Crystal; Symmetry; Method; Result
HoNi4Au; F-43m; r²SCAN; "average partial charge on holmium by Bader partitioning 1.59 e; average partial charge on nickel by Bader partitioning -0.22 e; average partial charge on gold by Bader partitioning -0.70 e"
intermetallic La2RuIn8; P4/mmm; r²SCAN; "average partial charge on lanthanum by Bader partitioning 1.23 e; average partial charge on ruthenium by Bader partitioning -0.90 e; average partial charge on indium by Bader partitioning -0.20 e"
C12H12O6P2Pb; C2/c; r²SCAN+rVV10; "average partial charge on lead by Bader partitioning 1.57 e; average partial charge on hydrogen by Bader partitioning 0.17 e; average partial charge on carbon by Bader partitioning -0.15 e; average partial charge on phosphorus by Bader partitioning 3.68 e; average partial charge on oxygen by Bader partitioning -1.52 e"
Y2Ge2O7; P-1; r²SCAN; "average partial charge on yttrium by Bader partitioning 2.31 e; average partial charge on germanium by Bader partitioning 2.45 e; average partial charge on oxygen by Bader partitioning -1.36 e"
CaGe2As2; P42mc; r²SCAN; "average partial charge on calcium by Bader partitioning 1.50 e; average partial charge on germanium by Bader partitioning 0.22 e; average partial charge on arsenic by Bader partitioning -0.97 e"
intermetallic TaIr3Ga2; P4/mmm; r²SCAN; "average partial charge on tantalum by Bader partitioning 1.38 e; average partial charge on iridium by Bader partitioning -1.04 e; average partial charge on gallium by Bader partitioning 0.87 e"
Mg4Ag2Ga; R-3m; r²SCAN; "average partial charge on magnesium by Bader partitioning 1.48 e; average partial charge on silver by Bader partitioning -2.22 e; average partial charge on gallium by Bader partitioning -1.49 e"
C15H10F2N2O5; Pc; r²SCAN+rVV10; "average partial charge on carbon by Bader partitioning 0.37 e; average partial charge on hydrogen by Bader partitioning 0.13 e; average partial charge on oxygen by Bader partitioning -0.92 e; average partial charge on nitrogen by Bader partitioning -0.48 e; average partial charge on fluorine by Bader partitioning -0.68 e"
intermetallic RhPtGa4; I41/amd; r²SCAN; "average partial charge on rhodium by Bader partitioning -1.09 e; average partial charge on platinum by Bader partitioning -1.34 e; average partial charge on gallium by Bader partitioning 0.61 e"
lithium platinum antimonide (Li2PtSb); F-43m; r²SCAN; "average partial charge on lithium by Bader partitioning 0.86 e; average partial charge on platinum by Bader partitioning -1.48 e; average partial charge on antimony by Bader partitioning -0.25 e"
rubidium gold indium iodide (Rb2AuInI6); P1; r²SCAN+rVV10; "average partial charge on rubidium by Bader partitioning 0.84 e; average partial charge on gold by Bader partitioning -0.09 e; average partial charge on indium by Bader partitioning 1.13 e; average partial charge on iodine by Bader partitioning -0.46 e"
barium palladium germanide (Ba3Pd3Ge); Cmcm; r²SCAN; "average partial charge on barium by Bader partitioning 1.13 e; average partial charge on palladium by Bader partitioning -0.95 e; average partial charge on germanium by Bader partitioning -0.55 e"
scandium zirconium tin carbide (ScZr2SnC); P4/mmm; r²SCAN; "average partial charge on scandium by Bader partitioning 1.48 e; average partial charge on zirconium by Bader partitioning 1.35 e; average partial charge on tin by Bader partitioning -1.85 e; average partial charge on carbon by Bader partitioning -2.33 e"
C21H15BiO6; R3; r²SCAN+rVV10; "average partial charge on hydrogen by Bader partitioning 0.07 e; average partial charge on carbon by Bader partitioning 0.21 e; average partial charge on bismuth by Bader partitioning 2.03 e; average partial charge on oxygen by Bader partitioning -1.24 e"
intermetallic SrIr2Ga9; P6/mmm; r²SCAN; "average partial charge on strontium by Bader partitioning 1.42 e; average partial charge on iridium by Bader partitioning -1.46 e; average partial charge on gallium by Bader partitioning 0.17 e"
intermetallic MgIn6Sn5; Cmmm; r²SCAN; "average partial charge on magnesium by Bader partitioning 1.41 e; average partial charge on indium by Bader partitioning -0.05 e; average partial charge on tin by Bader partitioning -0.23 e"
intermetallic Ca2Cu3Ga; P63/mmc; r²SCAN; "average partial charge on calcium by Bader partitioning 1.30 e; average partial charge on copper by Bader partitioning -0.63 e; average partial charge on gallium by Bader partitioning -0.71 e"
vacancy-ordered double perovskite PtCs2Br6; Fm-3m; r²SCAN+rVV10; "average partial charge on cesium by Bader partitioning 0.85 e; average partial charge on platinum by Bader partitioning 0.67 e; average partial charge on bromine by Bader partitioning -0.39 e"
CaGa2Bi; P4/mmm; r²SCAN; "average partial charge on calcium by Bader partitioning 1.34 e; average partial charge on gallium by Bader partitioning -0.30 e; average partial charge on bismuth by Bader partitioning -0.73 e"
cesium lithium bromide (Cs3LiBr4); Pnma; r²SCAN+rVV10; "average partial charge on cesium by Bader partitioning 0.84 e; average partial charge on lithium by Bader partitioning 0.89 e; average partial charge on bromine by Bader partitioning -0.85 e"
LaSeS; P4/nmm; r²SCAN; "average partial charge on lanthanum by Bader partitioning 1.89 e; average partial charge on selenium by Bader partitioning -0.60 e; average partial charge on sulfur by Bader partitioning -1.29 e"
SrLa4Pd4; I4/m; r²SCAN; "average partial charge on strontium by Bader partitioning 1.26 e; average partial charge on lanthanum by Bader partitioning 1.34 e; average partial charge on palladium by Bader partitioning -1.65 e"
intermetallic BaNi2Bi2; I4/mmm; r²SCAN; "average partial charge on barium by Bader partitioning 1.27 e; average partial charge on nickel by Bader partitioning -0.24 e; average partial charge on bismuth by Bader partitioning -0.40 e"
intermetallic Pd3Ag8; C2/m; r²SCAN; "average partial charge on palladium by Bader partitioning -0.20 e; average partial charge on silver by Bader partitioning 0.08 e"
CrON; C2/m; r²SCAN; "average partial charge on chromium by Bader partitioning 1.87 e; average partial charge on oxygen by Bader partitioning -1.11 e; average partial charge on nitrogen by Bader partitioning -0.76 e"
C8H10CdK2N2; C2/c; r²SCAN+rVV10; "average partial charge on potassium by Bader partitioning 0.85 e; average partial charge on cadmium by Bader partitioning 0.99 e; average partial charge on carbon by Bader partitioning -0.42 e; average partial charge on nitrogen by Bader partitioning -1.17 e; average partial charge on hydrogen by Bader partitioning 0.30 e"
intermetallic NbRh2Ir; P4/mmm; r²SCAN; "average partial charge on niobium by Bader partitioning 1.57 e; average partial charge on rhodium by Bader partitioning -0.40 e; average partial charge on iridium by Bader partitioning -0.77 e"
intermetallic TmRhAl; Pnma; r²SCAN; "average partial charge on thulium by Bader partitioning 1.54 e; average partial charge on rhodium by Bader partitioning -2.82 e; average partial charge on aluminum by Bader partitioning 1.27 e"
Sc4GeTeSe2; P2/m; r²SCAN; "average partial charge on scandium by Bader partitioning 1.59 e; average partial charge on germanium by Bader partitioning -1.98 e; average partial charge on tellurium by Bader partitioning -1.37 e; average partial charge on selenium by Bader partitioning -1.51 e"
intermetallic YScRhZn; F-43m; r²SCAN; "average partial charge on yttrium by Bader partitioning 1.57 e; average partial charge on scandium by Bader partitioning 1.51 e; average partial charge on rhodium by Bader partitioning -2.07 e; average partial charge on zinc by Bader partitioning -1.01 e"
calcium copper fluoride (CaCuF5); C2/c; r²SCAN; "average partial charge on calcium by Bader partitioning 1.71 e; average partial charge on copper by Bader partitioning 1.79 e; average partial charge on fluorine by Bader partitioning -0.70 e"
(NH3OH)2SiF6·2H2O; C2/c; r²SCAN+rVV10; "average partial charge on nitrogen by Bader partitioning -0.61 e; average partial charge on hydrogen by Bader partitioning 0.59 e; average partial charge on silicon by Bader partitioning 3.41 e; average partial charge on oxygen by Bader partitioning -1.01 e; average partial charge on fluorine by Bader partitioning -0.86 e"